First-principles data

Ga3AlNAs3 (Pm), neutral Ga vacancy (site 3 of 3), 32-atom cell, from the pure elements
functional: r2SCAN
formation energy: 2.63 eV

Ti₂Rh₆B (No. 225), (111) surface plane, 9.0 Å thick layer
functional: HSE06
remark: doubtful: it includes the strain energy of another functional's geometry
surface energy: 2.51 J/m²